We ran transition-state theory on r2SCAN+rVV10 on the reaction Hf-O + H2S → Hf-SH + H-O of one molecule with one Hf-O bond in glassy HfO₂ (for one 2.12 Å Hf–O bond chosen for its low-energy transition state, attacked Hf coordinated by 7 O, leaving O by 3 Hf, Hf–O–Hf angles 103° and 141° to that bond) (remark: not checked against measurements; a learned potential made the glass; other bonds change too; may be several orders of magnitude too high; the search is unsure in glasses with a metal; the attacked bond doesn't fully break; a higher saddle may lie on the way; no tunnelling or back reaction) and found that its log10(k/s⁻¹) at 25 °C, with the molecule already next to the bond is -1.1 and its log10 per-bond rate (s⁻¹, equilibrated with 1 bar of gas, 25 °C) is -16.7.
We ran r2SCAN+rVV10//rev-vdW-DF2 on the reaction Si3H8* → SiH3SiH2* + SiH3* on Si-terminated tetragonal MoSi2(112) precovered with 3.6 (Cp) per nm² (1.65 nm² of surface per periodic cell) (remark: the same calculation in rev-vdW-DF2 missed its lab check on clean surfaces' barriers; the barrier may be too high, as the path starts above the reactants' lowest state; the layer rearranges into a higher form than its reference, and a lower one may exist; the search may have missed a lower arrangement of the layer; the clean surface's cell may differ in width) and found that its transition-state energy relative to that on the clean surface, both referenced to the gas phase is 1.31 eV.
We ran r2SCAN+rVV10 on N in place of O at the 180° domain wall on (010) in polar orthorhombic (Pca21) ZrO2 (with the tetragonal pattern kept and the polar layers in register, charge -1, defect at (0.25, 0.25, 0.25) of the non-polar parent's cell, 4-fold O site, one defect per 54 Å² of wall, wall moving with oxygen staying in its cation tetrahedron) (remark: not checked against measurements; uncorrected for its images' field, which can attract the wall) and found that its barrier to the wall stepping through the defect in the more favourable direction is 0.275 eV, its barrier to the wall stepping through the defect in the less favourable direction is 0.276 eV, its Ea for domain-wall motion past the defect (overall, easy direction) is 0.318 eV and its overall energy barrier for the domain wall to pass the defect, harder direction is 0.320 eV.
We ran DFT (LDA) on single-layer NbOI₂ with the NbOI₂ structure (at ε_biax = +4%, form with oppositely displaced metals (two per cell), constrained to the polar-phase lattice) (remark: not checked against measurements) and found that its energy change on going from the polar form to this one is 8.79 meV per 8-atom cell.
We ran DFT-r2SCAN on Pt at the coincidence interface of Ru(0001) with Ti-terminated TiN(111) (one solute atom per 1.01 nm², matched at 16:13 surface cells, rotated by 13.9°, TiN strained by 0.3% and 0.3%) (remark: this method missed its lab check; an idealized interface, with no sites tried inside the TiN; the conductor would break within itself first) and found that its Rice-Wang change in work of separation per solute atom, solute on the Ru fracture surface (negative if embrittling) is 0.01 eV and its solute-induced change in work of separation, with the solute on the Ru side after fracture is 0.00 J/m^2.
When the reaction Ru(CH2CHCHCH2)(PhEt)* → Ru(cyclo[C(CHCH3)CHCHCHCHCH])(CH2CHCHCH2)* + H* on Ru(10-11) (PhEt: ethylbenzene) is calculated with harmonic transition-state theory on RPBE//rev-vdW-DF2, the reactive sticking coefficient at 300 °C (log10) is 0.0.
We ran PBE0-D3(BJ) on r2SCAN+rVV10 geometries on one N2 molecule in glassy GeSe (min.-energy site, 1 cell, d(center–nearest atom) = 2.87 Å in pristine glass, min. contact d(N···Ge) = 3.07 Å) (remark: not checked against measurements; a learned potential made the glass) and found that its gas insertion energy E_ins (w.r.t. the free gas, negative for binding) is 0.23 eV.
When WF₆ adsorbed on the clean GaSb(110) surface (molecular adsorption, coverage 0.63 nm⁻²) is calculated with r2SCAN+rVV10 (remark: the gap nearly closes, so it's sensitive to the cell and method), the q_ads (Bader, net) is -0.26 e and the vacuum-level change caused by the adsorbate is 0.10 eV.
When a single Co adatom on Ta(110) with Au in a quarter of its top layer is calculated with r2SCAN+rVV10 (remark: this method missed its lab check on metal adatoms; the added element's arrangement is assumed), the energy of adsorption from the free atom (negative for stable adsorption) is -4.393 eV.
We ran transition-state theory on RPBE//r2SCAN+rVV10 on the ligand transfer F* + AlCl2(CH3) → Cl* + AlFCl(CH3), which hands Cl to a top Al atom (originally bonded to 3 O and 3 F) on fluorinated alpha-Al₂O₃(0001), 15.3 F/nm² (simulation cell with a 1.37 nm² cross-section parallel to the surface) (remark: r2SCAN+rVV10 missed its lab check on barriers; a surface atom is also pulled from its site) and found that its log10 of the rate per empty site in s⁻¹ for gas-phase reactant at 1 Torr crossing the barrier at 150 °C is -23.9, its log10 of the rate per empty site in s⁻¹ for gas-phase reactant at 1 Torr crossing the barrier at 250 °C is -19.3 and its log10 of the rate per empty site in s⁻¹ for gas-phase reactant at 1 Torr crossing the barrier at 350 °C is -16.1.
We ran transition-state theory on r2SCAN+rVV10 on the ligand transfer F* + HBr → Br* + HF, which hands Br to a top In atom (originally bonded to 3 O and 3 F) on fluorinated bixbyite In₂O₃(111) with 3.4 F/nm² (simulation cell with a 1.78 nm² cross-section parallel to the surface) (remark: this method missed its lab check on barriers; a barrierless path may exist) and found that its log10 of the rate per empty site in s⁻¹ for gas-phase reactant at 1 Torr crossing the barrier at 150 °C is 0.4, its log10 of the rate per empty site in s⁻¹ for gas-phase reactant at 1 Torr crossing the barrier at 250 °C is 0.8 and its log10 of the rate per empty site in s⁻¹ for gas-phase reactant at 1 Torr crossing the barrier at 350 °C is 1.0.
We ran rev-vdW-DF2//r2SCAN+rVV10 on a neutral Al atom on Si's site in Br-covered Si(001)-2×1 (cell cross-section 2.36 nm² parallel to the surface) (remark: r2SCAN+rVV10 missed its lab check) and found that its surface-layer segregation energy, referenced to the ninth layer, negative if favourable is -0.72 eV, its energy change on moving the atom from the ninth to the second layer is -0.04 eV, its segregation energy from the ninth to the third atomic layer (between the dimer rows), negative if favourable is -0.22 eV, its energy change on moving the atom from the ninth to the third layer, beneath a dimer row is 0.10 eV, its energy change on moving the atom from the ninth to the fourth layer, between dimer rows is -0.15 eV and its fourth-layer segregation energy under a dimer row, referenced to the ninth layer, negative if favourable is 0.08 eV.
When an ordered monolayer of the phosphonic acid C10H6F17O3P (R-PO(OH)2 → RPO3* + H2, R = 1H,1H,2H,2H-perfluorodecyl) on pristine (110) face of NiAl (2.47 × 10¹⁴ molecules/cm², 2 per cell) is calculated with BEEF-vdW on rev-vdW-DF2 geometries (remark: this kind of calculation missed its lab check; such changes were mostly too negative), the work function change upon coating is -0.10 eV.
When Ag/Zn(0001) (single adatom, B step, triangular microfacet) is calculated with RPBE, the step attachment energy at the ascending step edge, relative to the terrace (negative if bound to the step) is -0.653 eV.
We ran HSE06 on r2SCAN geometries on a Ga atom (bonded to 5 O; 3.96 Å from the defect) at an O vacancy with one H 2.9 Å away (charge -1; as H on metal; the missing O was bonded to 4 Ga; the metals nearest to the vacant site are Ga at 1.4 Å, Ga at 1.5 Å, Ga at 2.4 Å, Ga at 3.5 Å and Ga at 3.8 Å) in amorphous InGaO_x (In/Ga = 1/5) (remark: such values missed their lab check; a learned potential made the glass; metals trap two of the electrons, and in HSE06 such forms are almost never as stable as charge +1) and found that its ⁷¹Ga quadrupole coupling constant (C_Q) is -30.4 MHz.
When the N(O)–N(O) complex in cubic yttrium sesquioxide (charge +2, spin 1, about C2 symmetry, nucleus: O with 4 Y at 2.17 to 2.36 Å, 4.66 Å from the atom with the most spin, mean of 2 alike) is calculated with DFT-HSE06, the ¹⁷O principal hyperfine coupling constant (smallest in magnitude) is -0.67 MHz, the ¹⁷O HFC principal value Aii (second largest in magnitude) is -0.73 MHz, the principal component of A(¹⁷O) with the largest absolute value is -1.89 MHz and the core-polarization contribution to the ¹⁷O isotropic hyperfine coupling constant is 0.30 MHz.
We ran harmonic transition-state theory on RPBE//rev-vdW-DF2 on *RhH(PF₃)₄ → *Rh(PF₃)₄ + *H on CO*-precovered Rh(111), 5.7 CO* nm⁻² (1.57 nm² of surface per periodic cell) (remark: may be too fast, as any rise to the separated fragments isn't counted; the reactant is unbound in this method, so this means little) and found that its base-10 logarithm of the forward reaction rate constant in s⁻¹ at 200 °C is 10.1, its base-10 logarithm of the forward reaction rate constant in s⁻¹ at 300 °C is 10.6 and its base-10 logarithm of the forward reaction rate constant in s⁻¹ at 400 °C is 10.9.
We ran HSE06 ΔSCF on r2SCAN+rVV10 geometries on a surface Ge atom (bonded to H and 3 Si; 0.4 Å below the adsorbate-free surface's top heavy atom) beside reacted HBr (split into Br (on Si) and H (on Ge)) on adsorbate-free (100) surface of Si₀.₅Ge₀.₅ with p(2×2)-ordered tilted dimers (areal coverage of 0.82 per square nanometer) (remark: its lab check passed, but had no case like this; one random arrangement of the alloy; a 3p hole stands in for the 3d one; other products may be lower) and found that its Ge 3d5/2 core ionization energy (relative to the vacuum level of the surface with no adsorbate, calibrated using one experimental peak) is 34.22 eV and its Ge 3d5/2 CLS relative to the substrate component is 0.28 eV.
When a Ga vacancy near the interface of pseudomorphic Al0.25Ga0.75N on GaN(0001) (4.2 Å into the Al0.25Ga0.75N from interface 1, the Ga face, (0001), of GaN against Al0.25Ga0.75N, at a site bonded to 4 N, Fermi level at the VBM of GaN, against α-Ga) is calculated with DFT-HSE06 (remark: one site in one model; a broken-symmetry spin state; a hybrid's energy for a metal is a doubtful reference; not checked against measurements), the E_form(q = +1) is 7.15 eV.
When an Al(Sn) center in rutile tin(IV) oxide (charge state q = 0, spin S = 1/2, defect density 1×10²⁰ cm⁻³) is calculated with PBEsol (partly with r2SCAN force constants) + T-matrix and Boltzmann transport (remark: the same calculation in r2SCAN missed its lab check; leaves out scattering by the defect's spin or reorientation; sensitive to a small gap between the defect's levels), the mode-averaged phonon-defect scattering rate at 1.5 THz with only the interatomic force constants (IFCs) perturbed is 2.5 ns⁻¹, the mode-averaged phonon-defect scattering rate at 2 THz with only the interatomic force constants (IFCs) perturbed is 8.2 ns⁻¹, the mode-averaged phonon-defect scattering rate at 3 THz with only the interatomic force constants (IFCs) perturbed is 73 ns⁻¹, the mode-averaged phonon-defect scattering rate at 4 THz with only the interatomic force constants (IFCs) perturbed is 77 ns⁻¹, the mode-averaged phonon-defect scattering rate at 6 THz with only the interatomic force constants (IFCs) perturbed is 100 ns⁻¹ and the mode-averaged phonon-defect scattering rate at 8 THz with only the interatomic force constants (IFCs) perturbed is 150 ns⁻¹.
When Mg on Si's site next to interstitial F in 4H-SiC (P63mc) (4H polytype, charge 0, spin 1/2, on the quasi-cubic site of Si, about Cs symmetry, nucleus: C with 3 Si at 1.85 to 1.86 Å and 1 Mg at 2.19 Å, with the most spin) is calculated with PBEsol on HSE06 geometries, the isotropic ¹³C hyperfine coupling constant is 37.3 MHz, the dipolar part of the ¹³C hyperfine interaction, (A∥ − A_iso)/2 is 43.5 MHz and the spin-up minus spin-down electron count in the atom's Voronoi cell is 0.460 electrons.
When the reaction Li(THF)* + F* → Li vacancy + LiF(THF)(g) at a top Li atom (originally bonded to 5 F) on LiF(100) (1.18 nm² cell) is calculated with r2SCAN+rVV10 (remark: not checked against measurements), the energy to desorb the etch product is 3.83 eV.
When the first transition state in the aqueous cleavage of the B-N bond of B(NH2)(OH)-NHB(NH2)2 (a cluster model of boron nitride) by H3PO4 (3 further explicit waters, etchant at 1 mol/L, associative path; at this point: B-O forms and H transfer) is calculated with B3LYP-D4/C-PCM, the B–N(leaving group) distance is 1.426 Å, the absolute value of the imaginary frequency is 132 cm-1, the B-O distance (forming bond) is 2.175 Å and the ∠(forming bond, bond to LG) is 106 degrees.
We ran ωB97M-V/C-PCM//B3LYP-D4 on the aqueous oxidation of the Si-H bond of SiH2(SiH3)-H (a cluster model of silicon) by peracetic acid with HF (3 further explicit waters, etchant at 1 mol/L, its parts already together, one-step oxidation) (remark: this method missed its lab check) and found that its maximum Gibbs energy rise from the reactants or any minimum to a later transition state at 25 °C is 150.3 kJ/mol and its log10 of the Eyring rate constant per bond (s⁻¹) at 25 °C and 1 M preassociated etchant is -13.5.